Simulation summary

| crystal | symmetry | case | method | remark | result | experimental value |
|---|---|---|---|---|---|---|
| Al3As2P | P3m1 | - | GGA-PBEsol | - | vt (polycrystal) 3.564 km/s; elastic-constant Debye temperature TD 421.3 K | - |
| monoclinic SiSSe | P2₁/c | - | r²SCAN+D3(BJ) | - | lattice parameter a 6.661 Å; length of lattice vector b 7.676 Å; c 6.171 Å; calculated density 3.083 g cm⁻³; mean NN distance 2.181 Å; β (conventional cell) 108.2 ° | SiSSe (phase not stated): density 2.63 g/cm³ (orthorhombic, shock-synthesised) |
| rhombohedral RhKSe₂ | R3̄m | - | mBJ | - | hole conductivity effective mass (directional harmonic mean) 1.475 m₀ | - |
| cubic Ni₂Mn | Fd3̄m | - | PET-OMat-S (machine-learned potential) | not the ground state | average volume per atom 12.2 Å^3/atom | - |
| Ca2Y2AgAuTe6 | Amm2 | +2% biaxial strain in the (001) plane, other dimensions held | GGA-PBEsol | - | strain-induced change in total energy 6.738 meV per atom; average in-plane normal stress (+ tensile, − compressive) 1.837 GPa | - |
| monoclinic Hg₃PbSe₂Te₂ | Cm | - | PET-OMat-S (machine-learned potential) | without LO-TO splitting | highest-frequency Γ mode without LO–TO splitting 159 cm-1 | - |
| trigonal ordered CsYS₁.₅Te₀.₅ | P3m1 | - | rev-vdW-DF2 | - | CBM effective mass 0.50 m₀ | - |
| BaCaAs2 | P-6m2 | +1% uniaxial strain along [1-100] | GGA-PBEsol | - | frequency of the lowest Γ-point optical mode (negative values denote imaginary frequencies) 92.23 cm-1 | - |
| MgMn2P2 | P-3m1 | - | GGA-PBEsol | - | C13 41.37 GPa; C33 188.6 GPa; C44 48.60 GPa; highest spin moment of any atom 1.040 μ_B; ν (Hill average) 0.337; polycrystalline longitudinal elastic wave velocity vl 6.089 km/s | - |
| ScAuAg | I4mm | +1% uniaxial strain along [110] | HSE | - | density of states within about 0.2 eV of the Fermi energy 0.284 states/eV per atom; mean carrier speed at the Fermi energy 6.788 10⁵ m/s; strain-induced change in total energy 1.129 meV per atom; uniaxial normal stress (compression negative) 1.888 GPa | - |
| rhombohedral AlGaO₃ | R3c | - | GGA-PBEsol | - | average volume per atom 9.1 Å^3/atom | - |
| cubic Zn₃Ta | Pm3̄m | - | r²SCAN+rVV10 | - | density of states within about 0.2 eV of the Fermi energy 0.295 states/eV per atom; mean carrier speed at the Fermi energy 6.238 10⁵ m/s | - |
| hexagonal Sr₂BaBPO₃ | P6₃mc | - | r²SCAN | - | highest Γ-point phonon frequency of the simulation cell 1245 cm-1; ΔH_mix relative to Sr₃BPO₃ (P63/mmc) and Ba₃BPO₃ (P63/mmc) -2.264 meV per atom | - |
| Sr3S2Se | P-3m1 | - | PET-OMat-S (machine-learned potential) | - | average volume per atom 29.0 Å^3/atom | - |
| tetragonal ordered Ta₀.₅Nb₀.₅CoSi | P4̄m2 | ε_biax = +0.75% in the (001) plane | r²SCAN | - | frequency of the lowest Γ-point optical mode (negative values denote imaginary frequencies) 147.2 cm-1; average high-frequency dielectric constant 19.20; long-wavelength index of refraction (isotropic average) 4.382 | - |
| tetragonal GaHf₂ | I4/mmm | - | GGA-PBEsol | - | density of states within about 0.2 eV of the Fermi energy 0.456 states/eV per atom; mean carrier speed at the Fermi energy 5.192 10⁵ m/s; VRH shear modulus G 47.67 GPa; Hill Young's modulus EH 126.8 GPa; C11 156.1 GPa; C12 105.8 GPa | - |
| orthorhombic NiBaO₂ | Cmcm | +3.6% shear deformation between [001] and [010] | TPSSh | - | calculated energy gap 1.79 eV | - |
| orthorhombic Bi₄Se₃O₄ | Amm2 | - | HLE16 | - | average high-frequency dielectric constant 9.676; long-wavelength index of refraction (isotropic average) 3.111 | - |
| monoclinic Mg₆TeS₅ | Cm | - | r²SCAN+D3(BJ) | without LO-TO splitting | highest-frequency Γ mode without LO–TO splitting 402 cm-1 | - |
| hexagonal Ga₂Ti₆As | P6̄2m | - | GGA-PBEsol | - | bulk modulus B0 137 GPa | - |
| hexagonal Ir₆Ge₂Si | P6̄ | - | MACE-MPA-0 (machine-learned potential) | - | frequency of the lowest Γ-point optical mode (negative values denote imaginary frequencies) -53.30 cm-1 | - |
| orthorhombic In₂SeBr₃Cl | Fmm2 | - | SCAN+rVV10 | - | average volume per atom 32.6 Å^3/atom | - |
| hexagonal ordered Al₀.₅Ga₀.₅ | P6̄m2 | - | GGA-PBEsol | - | average volume per atom 16.9 Å^3/atom | - |
| tetragonal ZrCdNa₂O₄ | I4̄ | - | GGA-PBEsol | - | static dielectric constant ε0 6.7 | - |
| trigonal MoNaCsCl₆ | P312 | (0001) plane strained biaxially by +2.4%, remaining dimensions unchanged | r²SCAN+rVV10 | - | highest spin moment of any atom 1.526 μ_B | - |
| K2OsO2Br3Cl | Fmm2 | - | r²SCAN+D3(BJ)-ATM | doubtful | hole conductivity effective mass (directional harmonic mean) 2.069 m₀ | - |
| orthorhombic MoWNbSi₆ | Fmm2 | - | vdW-DF-cx | - | density of states within about 0.2 eV of the Fermi energy 0.286 states/eV per atom | - |
| BeAg2GeTe3Se | P1 | +1.5% biaxial strain in the (001) plane | PET-OMAD-S (machine-learned potential) | - | strain-induced change in total energy 1.875 meV per atom; average in-plane normal stress (+ tensile, − compressive) 0.752 GPa | - |
| hexagonal In₂ZnIr | P6₃/mmc | - | HSE | - | density of states within about 0.2 eV of the Fermi energy 0.188 states/eV per atom | - |
| orthorhombic W₅Ta | Cmmm | uniaxial strain ε = -3.6% along [001] | SevenNet-l3i5 (machine-learned potential) | - | strain-induced change in total energy 15.75 meV per atom; uniaxial normal stress (compression negative) -8.528 GPa | - |
| V-phase AlSc₂Si₂ | - | - | r²SCAN | - | formation enthalpy -0.76 eV per atom | - |
| cubic SnCoMn₂ | F4̄3m | uniaxial strain ε = -1.2% along [111] | r²SCAN | - | frequency of the lowest Γ-point optical mode (negative values denote imaginary frequencies) 140.5 cm-1 | - |